Simulation summary

NiGa2S4 [C2/m], -4.5% uniaxial strain along [010], other dimensions held | optB88-vdW+U | maximum site-projected spin moment 1.561 μB
BiAs3S2Te4 [R3m], fixed BiSb3S2Te4 cell | r2SCAN+D3(BJ) | theoretical bandgap energy 0.37 eV
Rb2AuH5 [I4mm], +1.2% biaxial strain parallel to (001) | PET-MAD-S 1.6+D3(BJ) (machine-learned potential) | softest optical mode frequency at q = 0 (negative if unstable) 74.22 1/cm
ordered In0.75Ga0.25P0.5Sb0.5 [Cm], pressurized to 1 GPa | MACE-MPA-0 (machine-learned potential) | softest optical mode frequency at q = 0 (negative if unstable) 40.57 1/cm
ordered Ba0.5Sr0.5ScTe3 [Cm] | DFT-PBEsol | aggregate shear-wave velocity V_S 1.490 km/s | Debye temperature from elastic constants 150.6 K
L12 HfPt3 [Pm-3m] | DFT (r2SCAN) | unit-cell parameter a 4.007 angstrom | mass per unit volume 19.71 g/cm3 | average nearest-neighbor distance 2.833 angstrom | shortest Hf–X distance (X in the first shell) 2.833 angstrom | longest Hf–neighbour distance in the first coordination sphere 2.833 angstrom
carbon dioxide [C2], -3% equibiaxial strain in (001), other strain components zero | DFT-PBEsol | strain-induced change in total energy 18.14 meV/atom | average of the two in-plane principal stresses (tension taken as positive) -11.16 GPa
Hf2GaN [R3m], pressurized to 2.5 GPa | DFT-PBEsol | basal-plane ρ_e-ph at 300 K 17.70 μΩ·cm | e-ph resistivity at 300 K (I ∥ c) 33.54 μΩ·cm | λ 0.334 | 300 K electron mean free path 7.893 nm
gadolinium vanadate [P4/nbm], uniaxially strained by -3% along [110] | DFT (r2SCAN) | softest optical mode frequency at q = 0 (negative if unstable) 105.8 1/cm
Mg3Zn3GeO8 [C2/m] | SOGGA (remark: doubtful: it includes the strain energy of another functional's geometry) | formation energy per atom -2.02 eV per atom
WAlO4 [C2/m] | hybrid DFT (HSE06) (remark: without LO-TO splitting) | ω_max(Γ) 909 1/cm
TiSi4TaC6 [P3m1], +2.4% biaxial strain parallel to (10-10) | DFT-PBEsol | strain-induced change in total energy 17.38 meV/atom | average of the two in-plane principal stresses (tension taken as positive) 9.934 GPa